First-principles data

## regular Si atom (as a self-trapping site) near the interface of HfO2/SiO2 on Si(110), 0.2 Å into the amorphous HfO2 from interface 3, the second interface of SiO2 with HfO2, at a site bonded to 4 O, Fermi level at the VBM of Si
r2SCAN meta-GGA results
remark: one site in one model; not checked against measurements
formation energy from the neutral site as built (charge 0): 0.00 eV

## regular Si atom (as a self-trapping site) near the interface of SiO2 on Si(001) (model 4), 1.9 Å into the amorphous SiO2 from interface 1, at a site bonded to 4 O, Fermi level at the VBM of Si
HISS results
remark: one site in one model; not checked against measurements
formation energy from the neutral site as built (charge 0): 0.00 eV